| compound | case | functional | remark | total electron-impact ionization cross section at 8 eV [Å²] | total electron-impact ionization cross section at 10 eV [Å²] | total electron-impact ionization cross section at 12 eV [Å²] | total electron-impact ionization cross section at 15 eV [Å²] | total electron-impact ionization cross section at 20 eV [Å²] | total electron-impact ionization cross section at 30 eV [Å²] |
|---|---|---|---|---|---|---|---|---|---|
| gaseous HfOBr | name: bromooxohafnium | binary-encounter-Bethe (BEB) theory on Hartree-Fock orbitals with an ωB97M-V threshold | not checked against measurements; Hartree-Fock's electronic state may differ from DFT's | 0.0578 | 0.443 | 0.868 | 2.42 | 4.84 | 7.55 |
| gaseous AlMe2 | name: dimethylaluminium | binary-encounter-Bethe (BEB) theory on Hartree-Fock orbitals with an ωB97M-V threshold | not checked against measurements | 0.302 | 0.798 | 1.36 | 2.37 | 4.78 | 7.69 |